1. intermetallic Ru2Rh2Co3 (space group R3m, rhombohedral), (11-20) face, 5.2 Å thick: r²SCAN (remark: doubtful) mean nearest-neighbour (NN) spacing 2.434 angstrom, film thickness t from the outermost nuclear positions 3.903 angstrom, shortest interatomic distance 2.311 angstrom
2. TaWO4 (space group Pmn21), (100) surface, 8.3 Å film: r²SCAN mean nearest-neighbour (NN) spacing 1.923 angstrom, film thickness t from the outermost nuclear positions 7.295 angstrom, shortest interatomic distance 1.835 angstrom
3. lanthanum zirconium palladium antimonide LaZrPd2Sb2 (space group P-3m1, trigonal), (10-10) face, 7.9 Å thick: r²SCAN mean nearest-neighbour (NN) spacing 2.780 angstrom, film thickness t from the outermost nuclear positions 6.526 angstrom, shortest interatomic distance 2.604 angstrom
4. intermetallic SrIrZn2 (space group R-3m, rhombohedral), (11-20) face, 6.4 Å thick: r²SCAN mean nearest-neighbour (NN) spacing 2.657 angstrom, film thickness t from the outermost nuclear positions 4.268 angstrom, shortest interatomic distance 2.464 angstrom
5. intermetallic ThCd2 (space group P6/mmm, hexagonal), (10-11) face, 8.0 Å thick: r²SCAN mean nearest-neighbour (NN) spacing 3.054 angstrom, film thickness t from the outermost nuclear positions 6.003 angstrom, shortest interatomic distance 2.929 angstrom
6. hafnium nickel aluminum antimonide Hf2Ni2AlSb (space group I-42d, tetragonal), (100) face, 10.5 Å thick: r²SCAN mean nearest-neighbour (NN) spacing 2.500 angstrom, film thickness t from the outermost nuclear positions 8.881 angstrom, shortest interatomic distance 2.446 angstrom
7. gallium aluminum antimonide Ga4AlSb5 (space group I-4m2, tetragonal), (100) face, 6.5 Å thick: HSE06 mean nearest-neighbour (NN) spacing 2.653 angstrom, film thickness t from the outermost nuclear positions 4.875 angstrom, shortest interatomic distance 2.640 angstrom
8. TaPt5 (space group Cmmm), (010) surface, 5.9 Å film: r²SCAN mean nearest-neighbour (NN) spacing 2.704 angstrom, film thickness t from the outermost nuclear positions 3.718 angstrom, shortest interatomic distance 2.702 angstrom
9. cobalt nickel silicide CoNiSi4 (space group Pmmn, orthorhombic), (100) face, 3.8 Å thick: r²SCAN mean nearest-neighbour (NN) spacing 2.277 angstrom, film thickness t from the outermost nuclear positions 2.070 angstrom, shortest interatomic distance 2.267 angstrom
10. intermetallic MgLa2Pt2Al3 (space group Cm, monoclinic), (010) face, 4.3 Å thick: r²SCAN mean nearest-neighbour (NN) spacing 2.634 angstrom, film thickness t from the outermost nuclear positions 2.732 angstrom, shortest interatomic distance 2.503 angstrom
11. tungsten ruthenium nickel silicide WRuNiSi3 (space group R3m, rhombohedral), (11-20) face, 7.8 Å thick: r²SCAN mean nearest-neighbour (NN) spacing 2.325 angstrom, film thickness t from the outermost nuclear positions 6.207 angstrom, shortest interatomic distance 2.183 angstrom
12. Hf5TaRu6 (space group Immm), (001) surface, 20.3 Å film: r²SCAN mean nearest-neighbour (NN) spacing 2.721 angstrom, film thickness t from the outermost nuclear positions 18.33 angstrom, shortest interatomic distance 2.544 angstrom
13. YNiO3 (space group Pnma), (100) surface, 5.5 Å film: r²SCAN mean nearest-neighbour (NN) spacing 1.923 angstrom, film thickness t from the outermost nuclear positions 4.571 angstrom, shortest interatomic distance 1.828 angstrom
14. La5As4Bi (space group R-3m), (11-20) surface, 8.7 Å film: r²SCAN mean nearest-neighbour (NN) spacing 2.975 angstrom, film thickness t from the outermost nuclear positions 7.290 angstrom, shortest interatomic distance 2.932 angstrom
15. full-Heusler NbNi2Ga, (110) face, 8.4 Å thick: r²SCAN mean nearest-neighbour (NN) spacing 2.473 angstrom, film thickness t from the outermost nuclear positions 6.460 angstrom, shortest interatomic distance 2.455 angstrom
16. BaSiO3 (space group P212121, orthorhombic), (001) face, 12.4 Å thick: HSE06 mean nearest-neighbour (NN) spacing 1.818 angstrom, film thickness t from the outermost nuclear positions 10.29 angstrom, shortest interatomic distance 1.587 angstrom
17. intermetallic W2Mo, (101) surface slab, approximately 12 Å thick, {310} in cubic notation, with chromium replacing the outermost tungsten: PBEsol mean nearest-neighbour (NN) spacing 2.615 angstrom, vertical distance between the top and bottom atoms 10.26 angstrom, nearest-neighbour distance from a substitution site to the rest of the slab 2.512 angstrom
18. intermetallic PdAg3 (space group P63/mmc, hexagonal), (10-10) face, 9.8 Å thick: r²SCAN mean nearest-neighbour (NN) spacing 2.812 angstrom, film thickness t from the outermost nuclear positions 8.064 angstrom, shortest interatomic distance 2.795 angstrom
19. Co3Zn (space group P4/mmm), (110) surface, 5.3 Å film: r²SCAN mean nearest-neighbour (NN) spacing 2.456 angstrom, film thickness t from the outermost nuclear positions 3.932 angstrom, shortest interatomic distance 2.412 angstrom
20. BiSbSe3 (space group Pmn21, orthorhombic), 2D form, 2L: r2SCAN+D3(BJ) mean nearest-neighbour (NN) spacing 2.686 angstrom, vertical distance between the top and bottom atoms 11.42 angstrom, average interlayer spacing 6.111 angstrom
21. ZrPd2Sb (space group P63/mmc), (10-10) surface, 11.5 Å film: r²SCAN mean nearest-neighbour (NN) spacing 2.677 angstrom, film thickness t from the outermost nuclear positions 9.875 angstrom, shortest interatomic distance 2.573 angstrom
22. Rh4Co (space group I4/m), (110) surface, 4.2 Å film: r²SCAN mean nearest-neighbour (NN) spacing 2.550 angstrom, film thickness t from the outermost nuclear positions 3.066 angstrom, shortest interatomic distance 2.550 angstrom
23. intermetallic Sr2CaAg3 (space group P-3m1, trigonal), (11-20) face, 8.0 Å thick: r²SCAN mean nearest-neighbour (NN) spacing 3.158 angstrom, film thickness t from the outermost nuclear positions 5.754 angstrom, shortest interatomic distance 3.004 angstrom
24. SnZnSe2 (space group P63mc), sheet, 2 layers: r2SCAN+D3(BJ) mean nearest-neighbour (NN) spacing 2.546 angstrom, vertical distance between the top and bottom atoms 12.92 angstrom, average interlayer spacing 8.058 angstrom
25. SrMg2Au (space group Cmcm), (110) surface, 12.3 Å film: r²SCAN mean nearest-neighbour (NN) spacing 2.861 angstrom, film thickness t from the outermost nuclear positions 10.82 angstrom, shortest interatomic distance 2.708 angstrom
26. Ag2ZnF5 (space group Cmcm), (001) surface, 10.6 Å film: r²SCAN mean nearest-neighbour (NN) spacing 2.051 angstrom, film thickness t from the outermost nuclear positions 8.747 angstrom, shortest interatomic distance 1.926 angstrom
27. platinum nickel oxide Pt3NiO8 (space group R-3m, rhombohedral), 2D form, 2L: r2SCAN+rVV10 mean nearest-neighbour (NN) spacing 1.947 angstrom, vertical distance between the top and bottom atoms 6.272 angstrom, average interlayer spacing 4.293 angstrom
28. NaO (space group Immm), (100) surface, 12.5 Å film: HSE06 mean nearest-neighbour (NN) spacing 1.893 angstrom, film thickness t from the outermost nuclear positions 10.52 angstrom, shortest interatomic distance 1.476 angstrom
29. Pd6Au3In2Sb (space group Immm), (001) surface, 6.4 Å film: r²SCAN mean nearest-neighbour (NN) spacing 2.747 angstrom, film thickness t from the outermost nuclear positions 4.693 angstrom, shortest interatomic distance 2.685 angstrom
30. vanadium molybdenum germanide V2MoGe6 (space group C222, orthorhombic), (001) face, 13.2 Å thick: PBEsol mean nearest-neighbour (NN) spacing 2.541 angstrom, film thickness t from the outermost nuclear positions 11.31 angstrom, shortest interatomic distance 2.471 angstrom
31. Ga4BP4Sb, (11-20) surface slab, ~8 Å thick, indexed on the ordered crystal's axes, outermost P replaced by As: PBEsol mean nearest-neighbour (NN) spacing 2.274 angstrom, vertical distance between the top and bottom atoms 7.087 angstrom, nearest-neighbour distance from a substitution site to the rest of the slab 2.400 angstrom
32. intermetallic Co3Ni (space group Pmmn, orthorhombic), (100) face, 6.0 Å thick: PBEsol mean nearest-neighbour (NN) spacing 2.397 angstrom, film thickness t from the outermost nuclear positions 3.967 angstrom, shortest interatomic distance 2.389 angstrom